Calculations on CsSrIrH6 [F-43m] with DFT-r2SCAN yield a magnetization M of 0.00 μ_B/atom.
With r²SCAN+rVV10, we obtain for Tl2SnCl6 [Fm-3m] a m*_DOS,e of 0.44 m_0, a minimum directional electron effective mass of 0.45 m_0, a largest principal value of the conduction-band effective mass tensor of 0.45 m_0, an energy separation to the next conduction band at the CBM of 4.34 eV, a hole density-of-states effective mass of 5.67 m_0 and a mh* along the lightest direction of 1.53 m_0.
With r²SCAN+rVV10, we obtain for YScCCl2 [R3m] a density ρ of 3.63 g/cc, an E_compound − E_competing phases of 30 meV atom⁻¹ and an atomisation energy per atom of 5.62 eV/atom.
With PBEsol, fully quasi-harmonic, we obtain for LiLaI2 [R-3m] a PBEsol orientation-averaged coefficient of linear thermal expansion α at 300 K in the full quasiharmonic approximation of 33.0 ×10⁻⁶ K⁻¹.
With DFT-r2SCAN, we obtain for KInO2 [Fd-3m] a pressure coefficient of the mean refractive index of -3.32 10⁻³ per GPa, a highest photoelastic stress coefficient of 5.77 per TPa, a maximum M2 (longitudinal acoustic mode) of 2.25 10⁻¹⁵ s³/kg and a max. Brillouin FOM (n⁷p²/ρv) of 40.6 10⁻⁹ m² s/kg.
Calculations on Cs2TeI6 [Fm-3m] with r²SCAN+rVV10, averaged at 300 K yield an average hole effective mass of 1.32 m_0.
Calculations on LaBr4O2(ClO2) [P1] with r²SCAN+rVV10 yield a magnetization M of 0.00 μ_B/atom.
With DFT-r2SCAN, we obtain for CaZn2As2 [P-3m1] a static k value of 18.9.
Calculations on Na2MgF4 [Pbam] with DFT-r2SCAN yield an enthalpy of formation of -3.34 eV/atom.
With r²SCAN+U, we obtain for LiNi2FeO6 [R3] a computed minimum direct band gap of 1.28 eV.
Calculations on Ga7As5Se2I2 [Imm2] with r²SCAN+rVV10 yield a computed difference between the minimum direct gap and the fundamental band gap of the freestanding monolayer of 0.00 eV, an isolated-layer ionization energy IE (work function if metallic) of 5.99 eV, a vacuum level offset ΔE_vac between the two sides of an isolated layer of 0.00 eV, a computed band gap increase from bulk to freestanding monolayer of 0.27 eV and a net sheet magnetisation of a free-standing layer of 0 μB per nm².
Calculations on AgBe2AlS4 [R3m] with DFT-r2SCAN yield an enthalpy of formation of -1.00 eV/atom.
Calculations on Mg6PdAl2 [P-62m] with DFT-r2SCAN yield a hyperbolic bandwidth of 0.00 eV, a C* (CIE L*C*h) of 1, a lightness in CIE L*a*b* colour space of 92, a CIELAB a* of 0.00, a CIELAB b* of -1 and a lowest principal plasma energy of 4.70 eV.
Calculations on CaGeP2S6 [P21] with r²SCAN+rVV10 yield a G of 17.4 GPa and a Young's modulus of elasticity of 43.6 GPa.
With r²SCAN+rVV10 with independent particles and HSE06's gap, at long wavelengths, we obtain for NaGe2N3 [Cmc21] a long-wavelength birefringence in the independent-particle approximation of 0.049 and a static refractive index in the independent-particle approximation of 2.08.
With r²SCAN+rVV10, we obtain for NASICON-type AgTi2(PO4)3 a magnetization M of 0.00 μ_B/atom.